r2SCAN meta-GGA run on tetragonal LaOBiTe2(110) in P4/nmm, 8.5 Å thick layer finished: surface energy γ = 0.43 J/m2
DFT (PBE) run on chalcopyrite zinc germanium phosphide(110) in I-42d, 9.7 Å thick layer finished: surface energy γ = 0.74 J/m2
DFT (PBEsol) run on monoclinic Ba2LaTaO6(010) in C2/m, 6.1 Å thick layer (remark: doubtful: it includes the strain energy of another functional's geometry) finished: surface energy γ = 1.06 J/m2
DFT (PBEsol) run on tetragonal TiNbC2(110) in P4/mmm, 4.4 Å thick layer finished: surface energy γ = 1.94 J/m2
PBEsol+SOC run on trigonal tellurium(0001) in P3_221, 10.0 Å thick layer finished: surface energy γ = 0.46 J/m2
PET-OMAD-S (machine-learned potential) run on Cd2ZnSSe2 in Cm, (010) surface, 8.4 Å film finished: surface energy γ = 0.36 J/m2
PET-MAD-S 1.6 (machine-learned potential) run on orthorhombic ordered Ba0.5Sr0.5F2(100) in Pmn2_1, 6.0 Å thick layer finished: surface energy γ = 0.64 J/m2
r2SCAN+rVV10 run on cubic Cu3Ni(111) in Pm-3m, 6.1 Å thick layer (remark: doubtful: it includes the strain energy of another functional's geometry) finished: surface energy γ = 2.01 J/m2
DFT (PBE) run on Heusler LiNi2Sn(110), 8.5 Å thick layer finished: surface energy γ = 0.97 J/m2
optB86b-vdW run on L12 TiZn3(111) in Pm-3m, 8.9 Å thick layer (remark: doubtful: it includes the strain energy of another functional's geometry) finished: surface energy γ = 1.65 J/m2
DFT (PBE) run on ReSTe in F-43m, (001) surface, 15.0 Å film (remark: doubtful: it includes the strain energy of another functional's geometry) finished: surface energy γ = 0.54 J/m2
DFT (PBEsol) run on Ti2HfCN2 in Imm2, (010) surface, 4.3 Å film finished: surface energy γ = 1.78 J/m2
DFT (PBE) run on rhombohedral ScHgGaO4(11-20) in R3m, 5.0 Å thick layer (remark: doubtful: it includes the strain energy of another functional's geometry) finished: surface energy γ = 0.81 J/m2
DFT (PBEsol) run on monoclinic ordered W0.5Mo0.5Si2(100) in C2/m, 4.1 Å thick layer (remark: doubtful: it includes the strain energy of another functional's geometry) finished: surface energy γ = 2.60 J/m2
r2SCAN+D3(BJ) run on LiMg2 in P63/mmc, (0001) surface, 22.7 Å film (remark: doubtful: it includes the strain energy of another functional's geometry) finished: surface energy γ = 0.88 J/m2
PW91 run on tetragonal TlGaSeTe(100) in P4/mbm, 12.7 Å thick layer (remark: doubtful: it includes the strain energy of another functional's geometry) finished: surface energy γ = 0.15 J/m2
PET-OMat-S (machine-learned potential) run on tetragonal sodium zinc antimonide(100) in P4/nmm, 4.4 Å thick layer finished: surface energy γ = 0.28 J/m2
DFT (PBE) run on orthorhombic Nb2SnS(010) in Imm2, 7.1 Å thick layer finished: surface energy γ = 1.53 J/m2
AM05 run on orthorhombic PtPdGe2(100) in Pmn2_1, 7.3 Å thick layer (remark: doubtful: it includes the strain energy of another functional's geometry) finished: surface energy γ = 1.44 J/m2
PET-MAD-S 1.6 (machine-learned potential) run on orthorhombic ordered ThSi0.5Ge0.5(010) in Pmc2_1, 11.7 Å thick layer finished: surface energy γ = 1.45 J/m2
DFT (PBE) run on FeSe in P63mc, (10-10) surface, 13.5 Å film (remark: not the ground state) finished: surface energy γ = -0.39 J/m2
PBE+rVV10L run on B20 cobalt monogermanide(001), 9.3 Å thick layer (remark: doubtful: it includes the strain energy of another functional's geometry) finished: surface energy γ = 1.60 J/m2
SevenNet-0 (machine-learned potential) run on TiVSi4 in Amm2, (010) surface, 7.0 Å film finished: surface energy γ = 1.58 J/m2
r2SCAN+rVV10 run on hexagonal magnesium sulfide(10-10) in P6_3mc, 10.5 Å thick layer (remark: doubtful: it includes the strain energy of another functional's geometry) finished: surface energy γ = 1.07 J/m2
r2SCAN meta-GGA run on Au9HgSn2 in C2, (100) surface, 4.4 Å film (remark: doubtful: it includes the strain energy of another functional's geometry) finished: surface energy γ = 0.72 J/m2
revPBE run on CsCl-type LiPd in Pm-3m, (110) surface, 8.3 Å film finished: surface energy γ = 0.85 J/m2
PET-OMat-S (machine-learned potential) run on monoclinic ordered Hf0.5Ti0.5GeSi(100) in C2, 8.7 Å thick layer finished: surface energy γ = 1.40 J/m2
DFT (PBE) run on tetragonal YAgTe2(100) in P-42_1m, 13.8 Å thick layer (remark: doubtful: it includes the strain energy of another functional's geometry) finished: surface energy γ = 0.36 J/m2
DFT (PBE) run on TiTaC2 in R-3m, (11-20) surface, 4.6 Å film (remark: doubtful: it includes the strain energy of another functional's geometry) finished: surface energy γ = 3.78 J/m2
DFT (PBEsol) run on anti-NiAs-type niobium nitride(10-10), 5.1 Å thick layer finished: surface energy γ = 2.48 J/m2
DFT (PBEsol) run on ε-tantalum nitride(10-10) in P-62m, 12.0 Å thick layer finished: surface energy γ = 2.99 J/m2
MACE-MPA-0 (machine-learned potential) run on orthorhombic PdNiSi2(110) in Pmm2, 6.8 Å thick layer finished: surface energy γ = 0.88 J/m2